Computed values

[r²SCAN+rVV10] Nb2Mo2S5Se3, two-dimensional crystal, in-plane strain: +3%, biaxial: workfunction = 6.05 eV